Computed values

| compound | space group | functional | result |
|---|---|---|---|
| triclinic C5H15NO7P2 | P-1 | r2SCAN+rVV10 | density of states effective mass for electrons 1.2 m₀; effective density of states at the conduction band edge at room temperature 3.4e+19 per cm³; energy difference between the first and second conduction bands 0.42 eV; m_h* 13 m₀; hole DOS mass m_dh 12 m₀; 300 K effective density of valence-band states N_V 1.1e+21 per cm³ |
| CaV4O4(PO4)4 | P-1 | r2SCAN+U | Bader volume averaged over Ca sites 10.8 Å^3; Bader volume averaged over V sites 6.6 Å^3; Bader volume averaged over P sites 2.8 Å^3; Bader volume averaged over O sites 14.5 Å^3 |